{"compound": "FeCoPdCu", "space_group": "Pmmm", "method": "PBEsol", "DOS within ~0.2 eV of EF [states/eV per atom]": 0.812, "average electron speed at the Fermi level [10⁵ m/s]": 3.013, "near-EF spin polarization [%]": -65.68, "largest atomic spin magnetic moment [μ_B]": 2.952}